We ran r²SCAN with a full core hole on an O atom (neighbours Ga at 1.92 Å (which has 5 O), In at 2.17 Å (6 O), In at 2.20 Å (5 O), In at 2.32 Å (5 O)) in amorphous In-Ga-Zn oxide (In:Ga:Zn = 3:2:1) (defect-free, quenched sample 1, 1 eV broadening, energy scale calibrated to ZnO's measured peak) (remark: such values missed their lab check; a learned potential made the glass) and found that its O K-edge onset energy (σ = 0.25 Mb) is 532.04 eV, its centre of gravity of the oxygen K-edge X-ray absorption spectrum over 528–548 eV is 538.43 eV, its O K-edge XAS peak position (1st of 2 peaks) is 533.6 eV and its O K-edge NEXAFS peak energy (2nd peak out of 2) is 538.3 eV.
We ran rev-vdW-DF2 on the reaction Rh(EtCp)(CO)2* → Rh(CO)2* + (EtCp)* on Rh(111) precovered with 5.7 NH per nm² (lateral cell area: 1.57 nm²) (remark: DFT didn't follow the whole path) and found that its dTS(Rh-C), breaking bond is 2.77 angstrom, its magnitude of the TS imaginary frequency with the slab atoms held fixed is 80 cm^-1, its Q_ads^TS (Bader, net) is -0.43 e and its E_ZPE(TS) − E_ZPE(IS) is -0.05 eV.
When the gas-phase protolysis Ni(CH2CHCH2)Cp + CH3C(O)OH → Ni(CH3C(O)O)Cp + CH3CHCH2 is calculated with PBE0-D3(BJ)//ωB97X-D3(BJ) (remark: the same calculation in ωB97M-V missed its lab check on transition metals' reaction enthalpies), the heat of reaction ΔH at 298 K is -47.5 kJ mol⁻¹.
When an In atom (neighbours O at 2.07, 2.17, 2.27, 2.32 and 2.46 Å; H at 1.75 Å; nearest metal Ga at 2.98 Å; 1.75 Å from the defect) at interstitial H (charge -1; as H on metal; nearest metals In at 1.7 Å, Ga at 2.6 Å, In at 2.7 Å, Ga at 2.8 Å and Zn at 2.8 Å) in amorphous 1:4:1 indium-gallium-zinc oxide is calculated with r²SCAN ΔSCF (remark: not checked against measurements; a learned potential made the glass; usually not the lowest form at this charge; without the cell's charged background, about 0.2 eV higher per unit of positive charge), the indium 3d core-level binding energy minus its mean value in the film without defects is -0.44 eV.
When a Si atom (in SiH2; bonded to 2 H, and to 2 O of the surface) of reacted SiH2Cl2 (split into SiH2 (on O) and 2 × Cl (with no bond to the surface)) on MgO(111) (hydroxylated, bridging OH: 13.1 nm⁻²) (surface coverage 1.09 nm⁻²) is calculated with HSE06 ΔSCF on r²SCAN+rVV10 geometries (remark: its lab check passed, but had no case like this; other products may be lower), the EB(Si 2p3/2) (adsorbate-free surface E_vac = 0, calibrated to one experimental line) is 104.75 eV.
When gaseous Ni(thd)2(tmeda) (from the crystal with space group P21/c, 4 formula units per primitive cell) is calculated with rev-vdW-DF2, the magnitude of the molecular dipole is 2.95 D, the mean bond length ⟨d(Ni–O)⟩ is 2.008 angstrom and the mean bond length ⟨d(Ni–N)⟩ is 2.183 angstrom.
We ran binary-encounter-Bethe (BEB) theory on Hartree-Fock orbitals with an ωB97M-V threshold on gaseous POCl2 (name: dichlorooxophosphorus) (remark: this method missed its lab check) and found that its maximum total electron-impact ionization cross section is 9.51 Å².
We ran r²SCAN+rVV10 on the band of the rock of CH3 bonded to Si (the highest in wavenumber of 3 such; 3 modes per cell) at the reacting site after the step O-H* + SiMe3(NMe2) → O-SiMe3* + HNMe2 on (111)-oriented bixbyite Y2O3 with a hydroxylated surface (bridging OH: 3.1 nm⁻²) (A_cell = 1.9 nm²) (remark: the product may have lower forms) and found that its relative contribution of the named vibration to the band is 76 %.
When the aqueous cleavage of the Ta-N bond of TaO(OH)2-NHTaO(OH)2 (a cluster model of the oxidised surface of a nitride of Ta) by HCl (3 further explicit waters, etchant at 1 mol/L, its parts already together, a path on which the metal first binds the new group) is calculated with PBE0-D3(BJ)/SMD//B3LYP-D4 (remark: this method missed its lab check; the change with temperature is unreliable; the metal has fewer neighbors than in many solids, so may react far more easily than its film; the metal may hold too few waters; ωB97M-V's barriers on metals are below measured ones; forms with a further bridge, which can be much lower, were left out), the common logarithm of the transition-state theory (TST) rate per bond per second with 1 molar pre-associated etchant at 80 °C is 6.6.
We ran r²SCAN+rVV10 on one Sc atom on free-standing monolayer 1H-WSe2 with a vacancy of one W and three of its Se neighbours (cut from the upper face) (at the transition state for passing through) and found that its z coordinate relative to the sheet's mid-plane is -0.74 angstrom, its Sc Bader charge is 1.58 e, its Sc magnetic moment (Hirshfeld) is 0.01 μ_B, its total spin moment of the cell is 1 μ_B, its shortest scandium–selenium distance is 2.53 angstrom and its shortest scandium–tungsten distance is 2.93 angstrom.
When the Mn_Ga–Sc_Ga complex in wurtzite gallium nitride (charge 0, spin 2, about Cs symmetry, nucleus: Sc with 4 N at 2.05 to 2.09 Å, part of the defect, 3.17 Å from the atom with the most spin) is calculated with PBEsol on HSE06 geometries (remark: not checked against measurements), the CQ(⁴⁵Sc) is -5.44 MHz.
We ran r²SCAN on r²SCAN+rVV10 geometries on a C atom (in a molecule with no bond to the surface; bonded to 3 H and C; one of 6 alike) of intact adsorbed W(NtBu)2(NMe2)2 on β-Si3N4(0001) with 6.0 NH2 and 6.0 NH per nm² (coverage 0.67 per nm²) and found that its Bader effective charge of carbon in the ground state is 0.01 e, its q_Bader(C) with the core hole (hole charge included) is -1.08 e, its increase in the adsorbate's Bader electron population with the core hole (an overestimate of the charge transfer) is 0.04 and its CLS_max − CLS_min for C 1s over like atoms (initial state) is 0.30 eV.
When C on Ga's site at the Ga core of the Lomer edge dislocation in GaAs [F-43m] (Burgers vector 1/2⟨110⟩, line along ⟨110⟩, glide plane (001), core structure: 5/7 ring, one defect per 16.0 Å of line) is calculated with r2SCAN meta-GGA (remark: not checked against measurements; the crystal between the cell's cores is strongly sheared), the +1/0 charge-state transition energy in the bulk crystal, away from the dislocation, referenced to the bulk valence band edge is 0.85 eV.
When the Hf_Al–Y_Al complex in alpha-aluminum oxide [R-3c] (ground-state structure at each charge state q) is calculated with HSE06 hybrid DFT (remark: not checked against measurements), the charge-state transition level (0/+) referenced to the VBM is 6.49 eV, the pressure coefficient of the (+1/0) transition level relative to the valence band maximum is 13 meV/GPa and the pressure dependence of the (+1/0) level depth below EC, d(EC − ET)/dP is 38 meV/GPa.
We ran r²SCAN+rVV10 on Hf0.75Zr0.25O2 in the tetragonal P42/nmc structure with Y replacing 12.5% of the cations, charge-balanced by vacancies on 3.12% of the O sites (no applied stress, one SQS realization with cell contents Hf21Zr7Y4O62) and found that its effective coordination number around Y is 7.7, its average first-shell bond length of Y is 2.320 angstrom, its effective coordination number around Hf is 6.7, its average first-shell bond length of Hf is 2.143 angstrom, its effective coordination number around Zr is 7.1 and its average first-shell bond length of Zr is 2.160 angstrom.
When a Ga atom (bonded to 5 O at 1.90 to 2.10 Å) in amorphous indium gallium oxide with an atomic In:Ga ratio of 2:1 (pristine structure from quench run 4) is calculated with r2SCAN meta-GGA (remark: such values missed their lab check; a learned potential made the glass), the NQCC C_Q for Ga-71 is 26.0 MHz and the electric field gradient asymmetry parameter is 0.26.
We ran HSE06 hybrid DFT on V_O with 2 added H near the a-La2O3/a-HfO2 interface (depth in a-HfO2 = 0.5 Å, relative to interface 1) (remark: one site in one model; a lower structure may be missing; the passivant doesn't stay bonded at the defect; includes a wider rearrangement of the stack; its depth differs with its charge; not checked against measurements) and found that its BE (positive if bound) vs. 2 separate interstitial H 3.5 Å into a-HfO2, EF set at the a-La2O3 VBM is 1.16 eV.
We ran detailed balance with unit sticking on optB88-vdW//rev-vdW-DF2 on HCN adsorbed on Al/Cu-terminated η2-CuAl(001) (axes b < c < a) (remark: the same calculation in rev-vdW-DF2 missed its lab check on binding energies) and found that its log10 k_des(200 °C) in s⁻¹ is 1.0, its log10 k_des(300 °C) in s⁻¹ is 3.7 and its log10 k_des(400 °C) in s⁻¹ is 5.6.
When a single Cr adatom on the Pd(111) surface is calculated with transition-state theory on PBEsol (remark: the same calculation in r2SCAN+rVV10 missed its lab check on barriers; only a scale, as the barrier is under 3 kT), the hop frequency per pathway in the easiest direction at 100 °C is 1.9e+11 s⁻¹, the hop frequency per pathway in the easiest direction at 250 °C is 3.9e+11 s⁻¹ and the hop frequency per pathway in the easiest direction at 400 °C is 5.7e+11 s⁻¹.
We ran r²SCAN-D4//ωB97X-D3(BJ) (ωB97X-V for some structures) on the reaction of WHBr4 with H2 to form WH2Br3 and HBr in the gas phase (remark: the same calculation in ωB97M-V missed its lab check on activation energies; the saddle lies below the separated products; strong spin-orbit coupling is left out) and found that its activation enthalpy at 298 K relative to the separated reactants on the doublet surface is 77.9 kJ mol⁻¹.
We ran r²SCAN+rVV10 on the ligand transfer F* + TiCl4 → Cl* + TiFCl3, which hands Cl to a top Ga atom (originally bonded to 6 F) on sixfold-coordinated site on GaF3(01-12) (A = 2.01 nm² per surface cell) (remark: the saddle covers only part of the step; the saddle may be that of another motion) and found that its Bader charge on the reacting Ga atom in the transition state is 2.20 e, its Bader charge on the reacting F atom in the transition state is -0.66 e, its Bader charge on the reacting Ti atom in the transition state is 2.13 e and its Bader charge on the reacting Cl atom in the transition state is -0.56 e.
We ran RPBE on r²SCAN geometries on Ni on W's site in W2N [I41/amd] (remark: not checked against measurements; the host's order may not be its lowest) and found that its solution energy of Ni relative to bulk Ni and bulk W is -0.06 eV.
We ran ωB97M-V/C-PCM//B3LYP-D4 on the reaction in which ClO⁻ in water oxidizes the silicon–silicon bond of the Si model cluster SiHF2-SiH3 (multistep oxidation in 1 M etchant with 3 extra explicit solvent waters) (remark: this method missed its lab check; the change with temperature is unreliable; another path, with a much lower barrier, may be taken instead; a deeper minimum may come first, from which it would be higher; rough, as its top isn't a saddle; only the oxidant's O transfer was searched, and its Cl transfer may be much faster) and found that its log10 k (Eyring, per bond, k in s⁻¹, 80 °C, 1 M etchant) is 6.9.
We ran ωB97M-V/SMD//B3LYP-D4 on transition state 3 of H3O⁺-promoted hydrolytic cleavage of the Si-N bond in the silicon nitride model cluster Si(NH2)2(OH)-NHSiH3, aqueous (6 further explicit waters, etchant at 1 mol/L, associative path; at this point: 2 H transfers) and found that its Si–N(leaving group) Wiberg bond index is 0.76, its IAO net charge q(Si) of the central atom is 1.77 e and its charge of the departing N atom in the intrinsic atomic orbital basis is -1.18 e.